According to r2SCAN+SOC, Sr3Pt4Ga7 (P-1) has a density of states within about 0.4 eV of the Fermi level of 0.401 states/eV per atom.
At the MACE-MPA-0 (machine-learned potential) level, the (0001) surface of MgMn2F6 (R-3) (15.2 Å film) (remark: doubtful: the cell's symmetry or starting geometry may have kept it from a lower structure) shows a surface energy of 0.6 J/m².
According to HSEsol, AuScSn(10-10) surface (P63mc, no. 186) (3.9-Å-thick slab) has a density of states within about 0.2 eV of the Fermi level of 0.549 states/eV per atom.
According to SevenNet-0 (machine-learned potential), a neutral Bi vacancy in Au3InSbBi (P21/m) (24-atom cell, from the pure elements) has a formation energy of 0.4 eV.